First-principles data

We ran r2SCAN+rVV10 on the reaction O-SiHCl2* + H2O → O-SiCl2(OH)* + H2 (co-reactant's ligand exchange; following O-H* + SiHCl3 → O-SiHCl2* + HCl; the grafted Si is bonded to one O of the surface) on α-cristobalite SiO2(101) with 4.9 single silanols per nm² (1.63 nm² cell) (remark: not checked against measurements) and found that its adsorption energy before reaction (negative if bound) is -0.72 eV, its reaction energy (from the separated reactants to the separated products) is -1.21 eV, its reaction energy (from the separated reactants to the separated products, at the best site found) is -1.33 eV, its reaction energy (from the separated reactants to the adsorbed products, before desorption) is -1.27 eV and its desorption energy of the gaseous product is 0.06 eV.
When the etch step COF2(g) → COF (on 1 Ge) + F (on 1 Ge) (COF2 breaking its C-F bond) on bare Ge(111), with adatoms and rest atoms (2×2) (1.66 nm² surface cell) is calculated with r2SCAN+rVV10 (remark: not checked against measurements), the adsorption energy before reaction (negative if bound) is -0.26 eV and the reaction energy (from the separated reactants to the product) is -1.57 eV.